DFT (PBEsol) run on Ag2AuMg3 (P-3m1), neutral Ag antisite on the Au site, 36 atoms per supercell (remark: doubtful) finished: mean density of states in a window of roughly ±0.4 eV centred on EF = 0.265 states/eV per atom